Calculated properties

| Formula | Symmetry | System | Method | Remark | Result |
|---|---|---|---|---|---|
| HfRuP | P-62m | - | PBEsol + Boltzmann transport | the same calculation in r2SCAN missed its lab check; the phonons aren't converged; the lattice has imaginary phonons at 295 K in one or more functionals; the mean free path is too short for Boltzmann transport to be reliable | electron-phonon resistivity at 673 K along [100] 688 micro-ohm cm; c-axis phonon-limited resistivity at 673 K 153 micro-ohm cm; directionally averaged electron-phonon resistivity at 673 K 318 micro-ohm cm |
| L11 PtCu | - | - | RPBE + Boltzmann transport | the same calculation in r2SCAN missed its lab check | electron-phonon resistivity at 673 K along [100] 7.57 micro-ohm cm; c-axis phonon-limited resistivity at 673 K 11.5 micro-ohm cm; directionally averaged electron-phonon resistivity at 673 K 8.55 micro-ohm cm |
| Nb3Be2 | P4/mbm | - | PBEsol + Boltzmann transport | the same calculation in r2SCAN missed its lab check; the mean free path is too short for Boltzmann transport to be reliable | electron-phonon resistivity at 673 K along [100] 113 micro-ohm cm; c-axis phonon-limited resistivity at 673 K 64.4 micro-ohm cm; directionally averaged electron-phonon resistivity at 673 K 90.1 micro-ohm cm |
| ε-Cu3Sn | #59 | cell chosen so that a < b | RPBE + Boltzmann transport | the same calculation in r2SCAN missed its lab check | electron-phonon resistivity at 673 K along [100] 15.2 micro-ohm cm; electron-phonon resistivity at 673 K along [010] 17.5 micro-ohm cm; c-axis phonon-limited resistivity at 673 K 19.0 micro-ohm cm; directionally averaged electron-phonon resistivity at 673 K 17.1 micro-ohm cm |
| Mg2Cu | Fddd | with a the shortest axis and c the longest | PBEsol + Boltzmann transport | the same calculation in r2SCAN missed its lab check | electron-phonon resistivity at 673 K along [100] 12.0 micro-ohm cm; electron-phonon resistivity at 673 K along [010] 14.6 micro-ohm cm; c-axis phonon-limited resistivity at 673 K 16.3 micro-ohm cm; directionally averaged electron-phonon resistivity at 673 K 14.1 micro-ohm cm |
| D022 TaPd3 | I4/mmm | - | r²SCAN with spin–orbit coupling + Boltzmann transport | the same calculation in r2SCAN missed its lab check | electron-phonon resistivity at 673 K along [100] 22.0 micro-ohm cm; c-axis phonon-limited resistivity at 673 K 31.8 micro-ohm cm; directionally averaged electron-phonon resistivity at 673 K 24.5 micro-ohm cm |
| NiAs-type PtBi | #194 | - | PBEsol + Boltzmann transport | the same calculation in r2SCAN missed its lab check | electron-phonon resistivity at 673 K along [100] 22.3 micro-ohm cm; c-axis phonon-limited resistivity at 673 K 33.2 micro-ohm cm; directionally averaged electron-phonon resistivity at 673 K 25.0 micro-ohm cm |
| delta-AuSn | P63/mmc | - | PBEsol + Boltzmann transport | the same calculation in r2SCAN missed its lab check | electron-phonon resistivity at 673 K along [100] 22.3 micro-ohm cm; c-axis phonon-limited resistivity at 673 K 31.0 micro-ohm cm; directionally averaged electron-phonon resistivity at 673 K 24.6 micro-ohm cm |
| CrB-type NbB | - | - | PBEsol + Boltzmann transport | the same calculation in r2SCAN missed its lab check | electron-phonon resistivity at 673 K along [100] 31.1 micro-ohm cm; electron-phonon resistivity at 673 K along [010] 22.2 micro-ohm cm; c-axis phonon-limited resistivity at 673 K 20.6 micro-ohm cm; directionally averaged electron-phonon resistivity at 673 K 23.9 micro-ohm cm |
| LuNi2Si2 | #139 | - | r²SCAN with spin–orbit coupling + Boltzmann transport | the same calculation in r2SCAN missed its lab check | electron-phonon resistivity at 673 K along [100] 46.5 micro-ohm cm; c-axis phonon-limited resistivity at 673 K 26.1 micro-ohm cm; directionally averaged electron-phonon resistivity at 673 K 36.8 micro-ohm cm |
| HfCo2Si2 | #139 | - | r²SCAN with spin–orbit coupling + Boltzmann transport | the same calculation in r2SCAN missed its lab check | electron-phonon resistivity at 673 K along [100] 46.6 micro-ohm cm; c-axis phonon-limited resistivity at 673 K 19.1 micro-ohm cm; directionally averaged electron-phonon resistivity at 673 K 31.5 micro-ohm cm |
| hexagonal TaB2 | - | - | r²SCAN with spin–orbit coupling + Boltzmann transport | the same calculation in r2SCAN missed its lab check; the phonons aren't converged | electron-phonon resistivity at 673 K along [100] 34.1 micro-ohm cm; c-axis phonon-limited resistivity at 673 K 31.7 micro-ohm cm; directionally averaged electron-phonon resistivity at 673 K 33.3 micro-ohm cm |
| CrB-type HfAl | - | - | RPBE + Boltzmann transport | the same calculation in r2SCAN missed its lab check | electron-phonon resistivity at 673 K along [100] 38.2 micro-ohm cm; electron-phonon resistivity at 673 K along [010] 110 micro-ohm cm; c-axis phonon-limited resistivity at 673 K 91.6 micro-ohm cm; directionally averaged electron-phonon resistivity at 673 K 65.0 micro-ohm cm |
| Hf2PbC MAX phase | - | - | RPBE + Boltzmann transport | the same calculation in r2SCAN missed its lab check | electron-phonon resistivity at 673 K along [100] 29.7 micro-ohm cm; c-axis phonon-limited resistivity at 673 K 136 micro-ohm cm; directionally averaged electron-phonon resistivity at 673 K 40.2 micro-ohm cm |
| B19 AuCd | #51 | - | RPBE + Boltzmann transport | the same calculation in r2SCAN missed its lab check | electron-phonon resistivity at 673 K along [100] 21.3 micro-ohm cm; electron-phonon resistivity at 673 K along [010] 26.0 micro-ohm cm; c-axis phonon-limited resistivity at 673 K 25.2 micro-ohm cm; directionally averaged electron-phonon resistivity at 673 K 24.0 micro-ohm cm |
| Pd2B | #58 | - | r²SCAN + Boltzmann transport | this method missed its lab check | electron-phonon resistivity at 673 K along [100] 24.6 micro-ohm cm; electron-phonon resistivity at 673 K along [010] 18.3 micro-ohm cm; c-axis phonon-limited resistivity at 673 K 54.2 micro-ohm cm; directionally averaged electron-phonon resistivity at 673 K 26.4 micro-ohm cm |
| Ta2Be | #140 | - | RPBE + Boltzmann transport | the same calculation in r2SCAN missed its lab check; the mean free path is too short for Boltzmann transport to be reliable | electron-phonon resistivity at 673 K along [100] 96.9 micro-ohm cm; c-axis phonon-limited resistivity at 673 K 58.9 micro-ohm cm; directionally averaged electron-phonon resistivity at 673 K 79.7 micro-ohm cm |
| Ni2Si | #62 | - | RPBE + Boltzmann transport | the same calculation in r2SCAN missed its lab check | electron-phonon resistivity at 673 K along [100] 44.9 micro-ohm cm; electron-phonon resistivity at 673 K along [010] 41.2 micro-ohm cm; c-axis phonon-limited resistivity at 673 K 49.5 micro-ohm cm; directionally averaged electron-phonon resistivity at 673 K 44.9 micro-ohm cm |
| Ti2AlN | #194 | - | r²SCAN + Boltzmann transport | this method missed its lab check | electron-phonon resistivity at 673 K along [100] 42.9 micro-ohm cm; c-axis phonon-limited resistivity at 673 K 65.0 micro-ohm cm; directionally averaged electron-phonon resistivity at 673 K 48.4 micro-ohm cm |
| B19 MoIr | Pmma | - | RPBE + Boltzmann transport | the same calculation in r2SCAN missed its lab check; the phonons aren't converged | electron-phonon resistivity at 673 K along [100] 26.7 micro-ohm cm; electron-phonon resistivity at 673 K along [010] 27.4 micro-ohm cm; c-axis phonon-limited resistivity at 673 K 28.4 micro-ohm cm; directionally averaged electron-phonon resistivity at 673 K 27.5 micro-ohm cm |
| beta1-NiZn | P4/mmm | - | r²SCAN + Boltzmann transport | this method missed its lab check | electron-phonon resistivity at 673 K along [100] 11.6 micro-ohm cm; c-axis phonon-limited resistivity at 673 K 5.90 micro-ohm cm; directionally averaged electron-phonon resistivity at 673 K 8.79 micro-ohm cm |
| CaCu5-type SrCu5 | P6/mmm | - | PBEsol + Boltzmann transport | the same calculation in r2SCAN missed its lab check | electron-phonon resistivity at 673 K along [100] 29.7 micro-ohm cm; c-axis phonon-limited resistivity at 673 K 15.5 micro-ohm cm; directionally averaged electron-phonon resistivity at 673 K 22.7 micro-ohm cm |
| Ti2Rh | I4/mmm | - | RPBE + Boltzmann transport | the same calculation in r2SCAN missed its lab check | electron-phonon resistivity at 673 K along [100] 25.1 micro-ohm cm; c-axis phonon-limited resistivity at 673 K 46.6 micro-ohm cm; directionally averaged electron-phonon resistivity at 673 K 29.7 micro-ohm cm |
| delta-Ni5Ga3 | - | cell chosen so that a < b | PBEsol + Boltzmann transport | the same calculation in r2SCAN missed its lab check | electron-phonon resistivity at 673 K along [100] 28.5 micro-ohm cm; electron-phonon resistivity at 673 K along [010] 39.2 micro-ohm cm; c-axis phonon-limited resistivity at 673 K 31.4 micro-ohm cm; directionally averaged electron-phonon resistivity at 673 K 32.5 micro-ohm cm |